{"formula": "cubic Ca2PtCd", "sg": "Fm-3m, #225", "xc": "DFT-r2SCAN", "magnetization M [μB/atom]": 0.00}
{"formula": "tetragonal Pd5InP", "sg": "P4/mmm, #123", "xc": "DFT-PBEsol", "phonon-limited resistivity along the most conductive direction at 300 K [μΩ-cm]": 8.37, "maximum-to-minimum directional resistivity ratio": 1.68, "phonon-limited electrical resistivity at 77 K from the Ziman formula [μΩ-cm]": 1.94, "temperature coefficient of resistivity (TCR) due to electron-phonon scattering at 300 K [% per K]": 0.36, "electron mean free time in the Drude model at 300 K [fs]": 37.2, "unscreened plasma energy ħω_p calculated with the PBEsol functional [eV]": 3.38}
{"formula": "monoclinic In3ICl2", "sg": "P21/m, #11", "xc": "r²SCAN+rVV10", "volume per atom [Å3/atom]": 30.6}
{"formula": "monoclinic sodium tin tribromide", "sg": "Cc, #9", "xc": "r²SCAN+rVV10", "computed bandgap energy [eV]": 2.68}